InTaO4 in Cmmm was studied in LDA, where its calculated direct gap E_g,dir equals 2.517 eV. In5Al2Sb7 in I-4m2, tetragonal was studied in HSE, where its calculated direct gap E_g,dir equals 0.743 eV and its hole effective mass (harmonic mean over directions) equals 0.098 mₑ. Mg2Al2Te4Se in P-3m1, trigonal (-1% axial strain in the [1-100] direction) was studied in PBEsol+D3(BJ), where its calculated direct gap E_g,dir equals 0.877 eV. ScIn3S6 in R3, rhombohedral was studied in TASK, where its calculated direct gap E_g,dir equals 2.544 eV. Within HSE, chalcopyrite CuGaSe2 in I-42d (-0.5% biaxial strain in the (100) plane) is found to have a calculated direct gap E_g,dir of 1.373 eV, an energy relative to the unstrained structure of 0.290 meV per atom and a half-trace of the in-plane stress tensor (compression negative) of -0.429 GPa. In the lab, unstrained CuGaSe2 (chalcopyrite, I-42d) shows a band gap of 1.7 eV. Within HSE, Ca6Ge2O in Fm-3m (on the lattice of Ca6Sn2O) is found to have a calculated direct gap E_g,dir of 0.966 eV. HfSeTe in P3m1, trigonal (under biaxial strain of +1% in the (0001) plane) was studied in HSE06+D3(BJ), where its calculated direct gap E_g,dir equals 1.285 eV, its energy relative to the unstrained structure equals 1.520 meV per atom and its half-trace of the in-plane stress tensor (compression negative) equals 1.092 GPa. Within HSE, Mg2LaNbO6 in R3, rhombohedral is found to have a calculated direct gap E_g,dir of 5.384 eV.